First-principles data

NiRu2(001) slab (space group Cmcm), 6.3 Å thick | PET-OMat-S (machine-learned potential) | surface energy 2.37 J/m2
Cu4In3Sn (space group Pmm2), Hg substituting for In (site 2 of 3), 1 in 12 | r²SCAN+SOC (remark: doubtful: it includes the strain energy of another functional's geometry) | substitution energy 0.41 eV
CoBa2B2O6(100) slab (space group C2/m), 4.2 Å thick | hybrid DFT (HSE06) (remark: not the ground state) | net magnetic moment 0.27 μB/atom
Zn2AgLa(110) slab (space group Fm-3m), 9.7 Å thick | DFT (r2SCAN) | work function 3.50 eV
AlPtW2Mo3Ti (space group Pm) | DFT (r2SCAN) | mean distance from Mo to its 14 nearest neighbours 2.896 Å | mean distance from W to its 14 nearest neighbours 2.892 Å
hcp barium | r²SCAN+D3(BJ) | density of states within about 0.4 eV of the Fermi level 1.739 states/eV per atom
Na2CaSnBr6 (space group R3), Mg substituting for Na (site 2 of 2), 1 in 6 | PBEsol+SOC | net spin moment of the cell 0.984 μB | largest spin moment on one atom 0.348 μB | largest orbital moment on one atom, in size 0.008 μB
SnRh (space group P6_3/mmc) | DFT-PBEsol | density of states within about 0.2 eV of the Fermi level 0.378 states/eV per atom | mean Fermi velocity 7.910 10⁵ m/s